harmonic transition-state theory on r²SCAN+rVV10//rev-vdW-DF2 run on the reaction Si2H6* → SiH3SiH2* + H* on Si-terminated CoSi2(111) precovered with 2.7 (Cp) per nm², 1.49 nm² cell (remark: the same calculation in rev-vdW-DF2 missed its lab check on clean surfaces' barriers; the barrier may be far too high, as the path may not begin at the reactant's lowest pose; the layer rearranges into a higher form than its reference, and a lower one may exist; the search may have missed a lower arrangement of the layer; DFT didn't follow the whole path) finished: log10 k_fwd (s⁻¹) at 200 °C = 0.6, log10 k_fwd (s⁻¹) at 300 °C = 2.6, log10 k_fwd (s⁻¹) at 400 °C = 4.0, decadic logarithm of the reactive sticking coefficient at 300 °C in the absence of blocking by the layer = -9.7
harmonic transition-state theory on RPBE//rev-vdW-DF2 run on the reaction SiH3CH3* → CH3* + SiH3* on Si-terminated NbSi2(10-12) precovered with 13.7 Si per nm², 1.53 nm² cell (remark: the layer has a lower arrangement that the search missed; the reactant is unbound in this method, so this means little) finished: log10 k_fwd (s⁻¹) at 200 °C = -8.5, log10 k_fwd (s⁻¹) at 300 °C = -5.1, log10 k_fwd (s⁻¹) at 400 °C = -2.7
harmonic transition-state theory on optB88-vdW//rev-vdW-DF2 run on reaction Ti(N(CH3)2)2Cl2* → Ti(CH3NCH2)(N(CH3)2)Cl2* + H* on Si-terminated C54-TiSi2(111) precovered with 13.9 H per nm², 1.36 nm² cell (remark: the same calculation in rev-vdW-DF2 missed its lab check on clean surfaces' barriers; the surface itself rearranges; may include a further rebuilding of the surface; may be too fast, as any rise to the separated fragments isn't counted) finished: log10 k_fwd (s⁻¹) at 200 °C = -1.2, log10 k_fwd (s⁻¹) at 300 °C = 1.2, log10 k_fwd (s⁻¹) at 400 °C = 3.0, decadic logarithm of the reactive sticking coefficient at 300 °C in the absence of blocking by the layer = -9.5
harmonic transition-state theory on RPBE//rev-vdW-DF2 run on elementary step Al(CH3)2* + RhCl3* → Al(CH3)2Cl* + RhCl2* on Al/Rh-terminated RhAl(110) (remark: close to its periodic image, so may depend on the cell's size; no saddle, as the path falls straight to the products) finished: log₁₀(k1/s⁻¹), forward step, per site with θ = 1 for each adsorbed reactant, T = 200 °C = 9.3, log₁₀(k1/s⁻¹), forward step, per site with θ = 1 for each adsorbed reactant, T = 300 °C = 9.7, log₁₀(k1/s⁻¹), forward step, per site with θ = 1 for each adsorbed reactant, T = 400 °C = 10.1, log10(k_rev/s⁻¹) at 300 °C, per site at unit coverages = 1.2